Computed values

Crystal & Space group & System & Theory & Remark & Result \\
\hline
In₂CuAu₃Sn₃ & P3m1, No. 156 & neutral antisite Au on the In sublattice (4-fold site), cell size N_atoms = 36 & r2SCAN+SOC & - & density of electronic states g(E) within roughly 0.4 eV on either side of the Fermi level 0.344 states/eV per atom \\
BiO2 & C2/c & (001) surface, 11.9 Å film & r2SCAN+D3(BJ) & - & work function 6.62 eV \\
NbPtCu4 & F-43m & Zn substituting for Cu, 1 in 16 & MACE-MPA-0 (machine-learned potential) & - & substitutional energy -0.16 eV \\
Ti3Pt4Si4 & C2/m & neutral Pt interstitial, 33-atom cell, from the pure elements & r2SCAN & - & defect formation enthalpy ΔHf 1.20 eV \\
V9Mo2 & C2/m & - & r2SCAN & - & mean nearest-neighbour (NN) distance of molybdenum for a coordination number of 8 2.611 Å \\
HfZr₂S₂Te₄ & Cm, No. 8 & - & LAK & doubtful: it includes the strain energy of another functional's geometry & formation energy -1.19 eV atom⁻¹ \\
Sc5Ag4Tl & P4/mmm & - & PBEsol & - & density of electronic states g(E) within roughly 0.4 eV on either side of the Fermi level 0.999 states/eV per atom \\
(100) Na₂MgSnSe₄ surface & I4̄, No. 82 & 10.3 Å slab & mTASK & - & electron affinity χ 3.44 eV \\
La₂Fe₂GeSi & P4mm, No. 99 & - & PBEsol & - & density of electronic states g(E) within roughly 0.4 eV on either side of the Fermi level 0.921 states/eV per atom \\
CoCuAl & I4mm & - & r2SCAN & - & calculated energy gap 0.00 eV \\
Fe₂PtB₂ & P4/mbm, No. 127 & - & r2SCAN & - & formation energy -0.15 eV atom⁻¹ \\
In₄Al₃N₇ & I4̄m2, No. 119 & - & PET-OMat-S (machine-learned potential) & - & VRH shear modulus G 77.49 GPa; E_VRH 197.6 GPa; stiffness matrix element C11 276.2 GPa; stiffness matrix element C12 49.01 GPa; stiffness matrix element C13 115.3 GPa; stiffness matrix element C33 207.0 GPa \\